Q: What does r2SCAN+DMFT at 600 K with a fixed double counting, paramagnetic, with an assumed rate for phonons give for ferrite (Fe) (double counting: fixed, bands: r2scan, kelvin: 600)?
A: The paramagnetic DMFT Seebeck coefficient at 600 K is 0.0 μV K⁻¹.